First-principles data

crystal & space group & case & theory & remark & result \\
\hline
ordered Mg$_{0.75}$Cd$_{0.25}$Te & P$\bar{4}$3m & tungsten at an interstitial site, an ordered alloy & r2SCAN+rVV10 & this charge state isn't settled & Q$_{Bader}$(W), q = +2 0.61 e; Q$_{Bader}$(W), q = +1 0.30 e \\
zircon (ZrSiO$_4$) & - & tungsten substituting for zirconium & DFT-r2SCAN & - & Q$_{Bader}$(W), q = +2 3.22 e; Q$_{Bader}$(W), q = +1 2.92 e; Q$_{Bader}$(W), q = 0 2.55 e; Q$_{Bader}$(W), q = -1 2.14 e \\
inverse spinel zinc orthostannate & P4$_1$22 & tungsten substituting for tin & DFT-r2SCAN & - & Q$_{Bader}$(W), q = +2 3.11 e \\
lead zirconate & Pbam & tungsten substituting for lead, on the 4h site with 8 O neighbours at a mean 2.73 Å & DFT-r2SCAN & this charge state isn't settled & Q$_{Bader}$(W), q = +4 3.10 e; Q$_{Bader}$(W), q = +2 2.31 e; Q$_{Bader}$(W), q = -1 1.25 e; Q$_{Bader}$(W), q = -2 0.93 e; Q$_{Bader}$(W), q = -4 0.58 e \\